DFT results

atomic H adsorbed as a layer on the Al- and Ru-terminated (110) face of RuAl (θ_H = 10.5 atoms/nm²) was studied in BEEF-vdW on rescaled rev-vdW-DF2 geometries (remark: the same calculation in rev-vdW-DF2 missed its lab check on pure metals), where its mean adsorption energy per adsorbed H atom w.r.t. ½ H2 in the gas phase, negative if exothermic equals -0.48 eV.